{"formula": "Cu(111) (bare) versus SiOCH, represented by methylated amorphous SiO2 with 2.8 Si–CH3 and 1.4 OH per nm²", "case": "initial uptake of pentakis(dimethylamido)tantalum after the inhibitor (dimethylamino)trimethylsilane (100 Pa; a layer with a one-molecule gap in each cell wherever it stays, which leaves SiOCH with none), precursor at 10 Pa", "xc": "transition-state theory on r²SCAN+rVV10 (no better than guessing on published processes)", "remark": "this method missed its lab check on sticking probabilities; first steps on ideal surfaces, not a film's selectivity; one patch of a glass that a learned potential made; the slab may have a lower form; this approach missed its lab check on selectivity; uptake on Cu(111) may be too high", "log10 of the Cu(111)/SiOCH uptake rate ratio at 150 °C": 0.0, "log10 of the Cu(111)/SiOCH uptake rate ratio at 250 °C": 0.0, "log10 of the Cu(111)/SiOCH uptake rate ratio at 350 °C": -0.2}